Computed values

bare (0001) surface of α-Al2O3, surface Al atom (bonded to 3 O, and to F of the adsorbate; 0.3 Å above the adsorbate-free surface's top heavy atom) beside reacted WF6 (split into F4W (on Al and O) and 2 × F (on Al)), coverage 0.73 per nm²
functional: r²SCAN+rVV10
remark: other products may be lower
shortest Al–O bond: 1.69 angstrom
longest Al–O bond: 1.83 angstrom
length of the Al-F bond to the adsorbed species: 1.74 angstrom